Computed values

Task: estimate the transition-state theory on r2SCAN+rVV10 result for a single Au atom adsorbed at an A-type, square-microfaceted step of Zn(0001) (remark: this method missed its lab check on barriers).
Answer: per-path rate constant for adatom hopping on the terrace at 25 °C 2.5e+10 s⁻¹ and per-path rate constant for adatom hopping on the terrace at 100 °C 5.5e+10 s⁻¹

Task: estimate the transition-state theory on PBEsol with r2SCAN+rVV10's prefactor result for a single Sb adatom at a close-packed step on vicinal Ir(100) (remark: the same calculation in r2SCAN+rVV10 missed its lab check on barriers).
Answer: per-path rate constant for adatom hopping on the terrace at 25 °C 1.3e-06 s⁻¹, per-path rate constant for adatom hopping on the terrace at 100 °C 0.0060 s⁻¹, per-path rate constant for adatom hopping on the terrace at 250 °C 93 s⁻¹ and per-path rate constant for adatom hopping on the terrace at 400 °C 20000 s⁻¹

Q: What does transition-state theory on PBEsol give for a single Ti adatom at an A step (with a square microfacet) of Pd(111) (remark: the same calculation in r2SCAN+rVV10 missed its lab check on barriers; the adatom is metastable, as it's lower once it enters or rearranges the surface; only a scale, as the barrier is under 3 kT)?
A: The per-path rate constant for adatom hopping on the terrace at 250 °C is 2.6e+11 s⁻¹ and the per-path rate constant for adatom hopping on the terrace at 400 °C is 4.8e+11 s⁻¹.

Task: estimate the transition-state theory on PBEsol result for a single Mg adatom at an A step (with a square microfacet) of Pt(111) (remark: the same calculation in r2SCAN+rVV10 missed its lab check on barriers).
Answer: per-path rate constant for adatom hopping on the terrace at 25 °C 2.5e+10 s⁻¹ and per-path rate constant for adatom hopping on the terrace at 100 °C 6.7e+10 s⁻¹

Q: What does transition-state theory on r2SCAN+rVV10 with PBEsol's prefactor give for a single Bi adatom at a close-packed step on vicinal Nb(110) (remark: this method missed its lab check on barriers; the program warned about an electronic state; the slab's magnetism may be an artefact)?
A: The per-path rate constant for adatom hopping on the terrace at 25 °C is 5.9e+07 s⁻¹, the per-path rate constant for adatom hopping on the terrace at 100 °C is 4.3e+08 s⁻¹, the per-path rate constant for adatom hopping on the terrace at 250 °C is 4.1e+09 s⁻¹ and the per-path rate constant for adatom hopping on the terrace at 400 °C is 1.4e+10 s⁻¹.

Task: estimate the transition-state theory on RPBE with PBEsol's prefactor result for a single Pd adatom at a close-packed step of Rh(100) (remark: the same calculation in r2SCAN+rVV10 missed its lab check on barriers).
Answer: per-path rate constant for adatom hopping on the terrace at 25 °C 6.0 s⁻¹, per-path rate constant for adatom hopping on the terrace at 100 °C 1400 s⁻¹, per-path rate constant for adatom hopping on the terrace at 250 °C 650000 s⁻¹ and per-path rate constant for adatom hopping on the terrace at 400 °C 2e+07 s⁻¹

Task: estimate the transition-state theory on RPBE with PBEsol's prefactor result for a lone Ni adatom on stepped Zr(0001) at the B step (triangular microfacet) (remark: the same calculation in r2SCAN+rVV10 missed its lab check on barriers; the adatom is metastable, as it's lower once it enters or rearranges the surface; the program warned about an electronic state; the slab's magnetism may be an artefact).
Answer: per-path rate constant for adatom hopping on the terrace at 25 °C 4.3e+09 s⁻¹, per-path rate constant for adatom hopping on the terrace at 100 °C 1.6e+10 s⁻¹ and per-path rate constant for adatom hopping on the terrace at 250 °C 7.6e+10 s⁻¹